Simulation summary

Calculations on La2GaSi2 (C2/m) with r²SCAN yield a Fermi-level DOS projected onto La 5d orbitals (per eV per La atom) of 0.39, a Fermi-level DOS projected onto La 4f orbitals (per eV per La atom) of 0.065, a Fermi-level DOS projected onto Ga 4s orbitals (per eV per Ga atom) of 0.043, a Fermi-level DOS projected onto Ga 4p orbitals (per eV per Ga atom) of 0.12 and a Fermi-level DOS projected onto Si 3p orbitals (per eV per Si atom) of 0.16.
Calculations on hexagonal Co1 Ga1 Ta1 (P-62m) with r²SCAN yield a Fermi-level DOS projected onto Ta 5d orbitals (per eV per Ta atom) of 0.096, a Fermi-level DOS projected onto Co 3d orbitals (per eV per Co atom) of 0.094, a Fermi-level DOS projected onto Ga 4s orbitals (per eV per Ga atom) of 0.002 and a Fermi-level DOS projected onto Ga 4p orbitals (per eV per Ga atom) of 0.016.
With r²SCAN, we obtain for Ti2TaPd8 (C2/m) a Fermi-level DOS projected onto Ti 3d orbitals (per eV per Ti atom) of 0.85, a Fermi-level DOS projected onto Ta 5d orbitals (per eV per Ta atom) of 0.64 and a Fermi-level DOS projected onto Pd 4d orbitals (per eV per Pd atom) of 0.18.
Calculations on orthorhombic Au4 Ge4 Y3 (Immm) with r²SCAN yield a Fermi-level DOS projected onto Y 4d orbitals (per eV per Y atom) of 0.35, a Fermi-level DOS projected onto Au 5d orbitals (per eV per Au atom) of 0.069, a Fermi-level DOS projected onto Ge 4s orbitals (per eV per Ge atom) of 0.028 and a Fermi-level DOS projected onto Ge 4p orbitals (per eV per Ge atom) of 0.15.
Calculations on orthorhombic Ag1 Ir5 Sc6 (Immm) with r²SCAN yield a Fermi-level DOS projected onto Sc 3d orbitals (per eV per Sc atom) of 0.31, a Fermi-level DOS projected onto Ir 5d orbitals (per eV per Ir atom) of 0.21 and a Fermi-level DOS projected onto Ag 4d orbitals (per eV per Ag atom) of 0.11.
Calculations on orthorhombic Hf1 Rh8 Sb2 (Immm) with r²SCAN yield a Fermi-level DOS projected onto Hf 5d orbitals (per eV per Hf atom) of 0.16, a Fermi-level DOS projected onto Rh 4d orbitals (per eV per Rh atom) of 0.82, a Fermi-level DOS projected onto Sb 5s orbitals (per eV per Sb atom) of 0.018 and a Fermi-level DOS projected onto Sb 5p orbitals (per eV per Sb atom) of 0.17.
With r²SCAN, we obtain for orthorhombic Ni1 Pt1 W1 (Imm2) a Fermi-level DOS projected onto W 5d orbitals (per eV per W atom) of 0.73, a Fermi-level DOS projected onto Ni 3d orbitals (per eV per Ni atom) of 0.45 and a Fermi-level DOS projected onto Pt 5d orbitals (per eV per Pt atom) of 0.26.
With r2SCAN+rVV10, we obtain for orthorhombic Rh1 Sb2 Sr1 (Cmcm) a Fermi-level DOS projected onto Sr 4d orbitals (per eV per Sr atom) of 0.25, a Fermi-level DOS projected onto Rh 4d orbitals (per eV per Rh atom) of 0.72, a Fermi-level DOS projected onto Sb 5s orbitals (per eV per Sb atom) of 0.090 and a Fermi-level DOS projected onto Sb 5p orbitals (per eV per Sb atom) of 0.37.
Calculations on rhombohedral Ag17 Ca2 (R-3m) with r²SCAN yield a Fermi-level DOS projected onto Ca 3d orbitals (per eV per Ca atom) of 0.29 and a Fermi-level DOS projected onto Ag 4d orbitals (per eV per Ag atom) of 0.034.
With r²SCAN, we obtain for monoclinic As4 Hf1 Ni2 Pd2 Ti1 Zr1 (Pm) a Fermi-level DOS projected onto Hf 5d orbitals (per eV per Hf atom) of 0.20, a Fermi-level DOS projected onto Zr 4d orbitals (per eV per Zr atom) of 0.24, a Fermi-level DOS projected onto Ti 3d orbitals (per eV per Ti atom) of 0.43, a Fermi-level DOS projected onto Ni 3d orbitals (per eV per Ni atom) of 0.18, a Fermi-level DOS projected onto Pd 4d orbitals (per eV per Pd atom) of 0.077 and a Fermi-level DOS projected onto As 4s orbitals (per eV per As atom) of 0.005.
Calculations on tetragonal Co1 Mg1 Sn4 (P4/mmm) with r²SCAN yield a Fermi-level DOS projected onto Co 3d orbitals (per eV per Co atom) of 0.93, a Fermi-level DOS projected onto Sn 5s orbitals (per eV per Sn atom) of 0.096 and a Fermi-level DOS projected onto Sn 5p orbitals (per eV per Sn atom) of 0.37.
Calculations on orthorhombic Ga1 Ge1 Ni4 (Pmc2_1) with r²SCAN yield a Fermi-level DOS projected onto Ni 3d orbitals (per eV per Ni atom) of 0.41, a Fermi-level DOS projected onto Ga 4s orbitals (per eV per Ga atom) of 0.023, a Fermi-level DOS projected onto Ga 4p orbitals (per eV per Ga atom) of 0.17, a Fermi-level DOS projected onto Ge 4s orbitals (per eV per Ge atom) of 0.024 and a Fermi-level DOS projected onto Ge 4p orbitals (per eV per Ge atom) of 0.21.
Calculations on orthorhombic Mo1 Sb1 Sn1 (Fddd) with r²SCAN yield a Fermi-level DOS projected onto Mo 4d orbitals (per eV per Mo atom) of 1.33, a Fermi-level DOS projected onto Sn 5s orbitals (per eV per Sn atom) of 0.059, a Fermi-level DOS projected onto Sn 5p orbitals (per eV per Sn atom) of 0.27, a Fermi-level DOS projected onto Sb 5s orbitals (per eV per Sb atom) of 0.037 and a Fermi-level DOS projected onto Sb 5p orbitals (per eV per Sb atom) of 0.42.
With r²SCAN, we obtain for Li2AgPb (F-43m) a Fermi-level DOS projected onto Ag 4d orbitals (per eV per Ag atom) of 0.064, a Fermi-level DOS projected onto Pb 6s orbitals (per eV per Pb atom) of 0.028 and a Fermi-level DOS projected onto Pb 6p orbitals (per eV per Pb atom) of 0.78.
With r2SCAN+U, we obtain for monoclinic Ag1 Cu2 F8 Sn1 (C2/m) a Fermi-level DOS projected onto Ag 4d orbitals (per eV per Ag atom) of 0.10, a Fermi-level DOS projected onto Cu 3d orbitals (per eV per Cu atom) of 2.44, a Fermi-level DOS projected onto Sn 5s orbitals (per eV per Sn atom) of 0.046, a Fermi-level DOS projected onto Sn 5p orbitals (per eV per Sn atom) of 0.020 and a Fermi-level DOS projected onto F 2p orbitals (per eV per F atom) of 0.10.
Calculations on CuZr4S8 (F-43m) with r²SCAN yield a Fermi-level DOS projected onto Cu 3d orbitals (per eV per Cu atom) of 0.047, a Fermi-level DOS projected onto Zr 4d orbitals (per eV per Zr atom) of 0.69 and a Fermi-level DOS projected onto S 3p orbitals (per eV per S atom) of 0.072.
With r²SCAN, we obtain for orthorhombic Cu1 Ge3 La3 (Imm2) a Fermi-level DOS projected onto La 5d orbitals (per eV per La atom) of 0.72, a Fermi-level DOS projected onto La 4f orbitals (per eV per La atom) of 0.062, a Fermi-level DOS projected onto Cu 3d orbitals (per eV per Cu atom) of 0.081, a Fermi-level DOS projected onto Ge 4s orbitals (per eV per Ge atom) of 0.018 and a Fermi-level DOS projected onto Ge 4p orbitals (per eV per Ge atom) of 0.17.
Calculations on LaMg2Ag2In2 (R-3m) with r²SCAN yield a Fermi-level DOS projected onto La 5d orbitals (per eV per La atom) of 1.01, a Fermi-level DOS projected onto La 4f orbitals (per eV per La atom) of 0.11, a Fermi-level DOS projected onto Ag 4d orbitals (per eV per Ag atom) of 0.056, a Fermi-level DOS projected onto In 5s orbitals (per eV per In atom) of 0.023 and a Fermi-level DOS projected onto In 5p orbitals (per eV per In atom) of 0.77.
With r²SCAN, we obtain for monoclinic Mg9 Sr1 Zn3 (C2/m) a Fermi-level DOS projected onto Sr 4d orbitals (per eV per Sr atom) of 1.04 and a Fermi-level DOS projected onto Zn 3d orbitals (per eV per Zn atom) of 0.005.
With r²SCAN, we obtain for trigonal K1 O6 Pt1 Te1 (P312) a Fermi-level DOS projected onto Pt 5d orbitals (per eV per Pt atom) of 0.38, a Fermi-level DOS projected onto Te 5s orbitals (per eV per Te atom) of 0.002, a Fermi-level DOS projected onto Te 5p orbitals (per eV per Te atom) of 0.016 and a Fermi-level DOS projected onto O 2p orbitals (per eV per O atom) of 0.11.
With r²SCAN, we obtain for MnCo5Zn2 (I4/mmm) a Fermi-level DOS projected onto Mn 3d orbitals (per eV per Mn atom) of 0.32, a Fermi-level DOS projected onto Co 3d orbitals (per eV per Co atom) of 0.48 and a Fermi-level DOS projected onto Zn 3d orbitals (per eV per Zn atom) of 0.021.
With r²SCAN, we obtain for Y4Rh9Ge5 (R-3m) a Fermi-level DOS projected onto Y 4d orbitals (per eV per Y atom) of 0.47, a Fermi-level DOS projected onto Rh 4d orbitals (per eV per Rh atom) of 0.39, a Fermi-level DOS projected onto Ge 4s orbitals (per eV per Ge atom) of 0.045 and a Fermi-level DOS projected onto Ge 4p orbitals (per eV per Ge atom) of 0.29.
With r²SCAN, we obtain for tetragonal B1 Cr1 Zr1 (P4/nmm) a Fermi-level DOS projected onto Zr 4d orbitals (per eV per Zr atom) of 0.78, a Fermi-level DOS projected onto Cr 3d orbitals (per eV per Cr atom) of 0.57 and a Fermi-level DOS projected onto B 2p orbitals (per eV per B atom) of 0.28.
With r²SCAN, we obtain for tetragonal In1 N1 Y2 Zr1 (P4/mmm) a Fermi-level DOS projected onto Y 4d orbitals (per eV per Y atom) of 0.50, a Fermi-level DOS projected onto Zr 4d orbitals (per eV per Zr atom) of 0.72, a Fermi-level DOS projected onto In 5s orbitals (per eV per In atom) of 0.005, a Fermi-level DOS projected onto In 5p orbitals (per eV per In atom) of 0.050 and a Fermi-level DOS projected onto N 2p orbitals (per eV per N atom) of 0.045.
Calculations on monoclinic Sb1 Se2 Sn6 Te3 (C2/m) with r2SCAN+rVV10 yield a Fermi-level DOS projected onto Se 4p orbitals (per eV per Se atom) of 0.20.
With r²SCAN, we obtain for tetragonal C1 Sc1 Sn1 Ti2 (P4/mmm) a Fermi-level DOS projected onto Sc 3d orbitals (per eV per Sc atom) of 0.51, a Fermi-level DOS projected onto Ti 3d orbitals (per eV per Ti atom) of 1.09, a Fermi-level DOS projected onto Sn 5s orbitals (per eV per Sn atom) of 0.007, a Fermi-level DOS projected onto Sn 5p orbitals (per eV per Sn atom) of 0.062 and a Fermi-level DOS projected onto C 2p orbitals (per eV per C atom) of 0.062.
With r²SCAN, we obtain for Ca2FeZnN (P4/mmm) a Fermi-level DOS projected onto Ca 3d orbitals (per eV per Ca atom) of 0.45, a Fermi-level DOS projected onto Fe 3d orbitals (per eV per Fe atom) of 0.33, a Fermi-level DOS projected onto Zn 3d orbitals (per eV per Zn atom) of 0.004 and a Fermi-level DOS projected onto N 2p orbitals (per eV per N atom) of 0.072.
Calculations on hexagonal Co1 Ga1 Ti1 (P-62m) with r²SCAN yield a Fermi-level DOS projected onto Ti 3d orbitals (per eV per Ti atom) of 0.60, a Fermi-level DOS projected onto Co 3d orbitals (per eV per Co atom) of 0.50, a Fermi-level DOS projected onto Ga 4s orbitals (per eV per Ga atom) of 0.012 and a Fermi-level DOS projected onto Ga 4p orbitals (per eV per Ga atom) of 0.30.
With r²SCAN, we obtain for orthorhombic B1 Ti1 W1 (Fmmm) a Fermi-level DOS projected onto Ti 3d orbitals (per eV per Ti atom) of 0.94, a Fermi-level DOS projected onto W 5d orbitals (per eV per W atom) of 0.63 and a Fermi-level DOS projected onto B 2p orbitals (per eV per B atom) of 0.090.
With r²SCAN, we obtain for hexagonal C2 Ga1 Ir1 V4 (P-6m2) a Fermi-level DOS projected onto V 3d orbitals (per eV per V atom) of 0.81, a Fermi-level DOS projected onto Ir 5d orbitals (per eV per Ir atom) of 0.54, a Fermi-level DOS projected onto Ga 4s orbitals (per eV per Ga atom) of 0.002, a Fermi-level DOS projected onto Ga 4p orbitals (per eV per Ga atom) of 0.11 and a Fermi-level DOS projected onto C 2p orbitals (per eV per C atom) of 0.028.
With r²SCAN, we obtain for tetragonal Fe1 Mo1 Rh2 (I4/mmm) a Fermi-level DOS projected onto Mo 4d orbitals (per eV per Mo atom) of 0.68, a Fermi-level DOS projected onto Fe 3d orbitals (per eV per Fe atom) of 0.81 and a Fermi-level DOS projected onto Rh 4d orbitals (per eV per Rh atom) of 0.39.
Calculations on hexagonal Ba1 Ga2 Pt3 (P6/mmm) with r²SCAN yield a Fermi-level DOS projected onto Ba 5d orbitals (per eV per Ba atom) of 0.30, a Fermi-level DOS projected onto Pt 5d orbitals (per eV per Pt atom) of 0.15, a Fermi-level DOS projected onto Ga 4s orbitals (per eV per Ga atom) of 0.053 and a Fermi-level DOS projected onto Ga 4p orbitals (per eV per Ga atom) of 0.24.